Computed values

Calculations on the (110) face of chalcopyrite ZnSnN$_2$ (space group I$\bar{4}$2d) (8.4 Å film) with DFT-PBEsol yield a surface energy of 1.62 J/m^2.
Calculations on the (100) face of Mg$_2$Ga$_2$Al$_3$ (space group C2/m) (4.7 Å film) with PET-OMat-S (machine-learned potential) yield a surface energy of 0.70 J/m^2.
Calculations on the (001) face of K$_2$TeBr$_4$I$_2$ (space group C2/m) (19.3 Å film) with GAM (remark: doubtful: it includes the strain energy of another functional's geometry) yield a surface energy of 0.07 J/m^2.
Calculations on the (100) face of Mg$_2$CdZnSe$_4$ (space group I$\bar{4}$2m) (8.9 Å film) with WC (remark: doubtful: it includes the strain energy of another functional's geometry) yield a surface energy of 1.14 J/m^2.
With DFT-PBEsol, we obtain for the (100) face of CoPdSi (space group P4/nmm) (3.5 Å film) a surface energy of 2.21 J/m^2.
Calculations on the (100) face of CaLa$_2$Pt$_2$ (space group P4/mbm) (11.9 Å film) with MACE-MPA-0 (machine-learned potential) yield a surface energy of 0.83 J/m^2.
With DFT-PBEsol, we obtain for the (11-20) surface of wurtzite MgS (space group P63mc) (10.1 Å film) a surface energy of 0.61 J/m^2.
With TM, we obtain for the (11-20) surface of HfTi3C2As2 (space group P3m1) (8.0 Å film) (remark: doubtful: it includes the strain energy of another functional's geometry) a surface energy of 2.34 J/m^2.
Calculations on the (110) surface of VPt4Pd2 (space group C2/m) (3.5 Å film) with DFT-r2SCAN yield a surface energy of 2.00 J/m^2.
With DFT-HSE06, we obtain for the (010) face of Zr$_4$BTe$_4$ (space group C2/m) (7.5 Å film) (remark: doubtful: it includes the strain energy of another functional's geometry) a surface energy of 1.12 J/m^2.
Calculations on the (001) surface of Li2O (space group Pnma) (5.8 Å film) with DFT-HSE06 yield a surface energy of 0.54 J/m^2.
With DFT (LDA), we obtain for the (101) surface of Ag3Cu7 (space group P4/mmm) (8.4 Å film) (remark: doubtful: it includes the strain energy of another functional's geometry) a surface energy of 1.72 J/m^2.
With OFR2, we obtain for the (110) face of NbRhAl$_2$ (space group P4/mmm) (10.4 Å film) (remark: doubtful: it includes the strain energy of another functional's geometry) a surface energy of 2.03 J/m^2.
Calculations on the (10-10) surface of Mg3Ir2RhIn3 (space group P-62m) (13.2 Å film) with DFT (LDA) (remark: doubtful: it includes the strain energy of another functional's geometry) yield a surface energy of 1.51 J/m^2.
Calculations on the (010) face of CoCu$_3$ (space group C2/m) (3.7 Å film) with WC (remark: doubtful: it includes the strain energy of another functional's geometry) yield a surface energy of 2.51 J/m^2.
With DFT-HSE06, we obtain for the (100) face of YNbIr$_2$Sb$_2$ (space group Pmn2$_1$) (8.9 Å film) (remark: doubtful: it includes the strain energy of another functional's geometry) a surface energy of 1.67 J/m^2.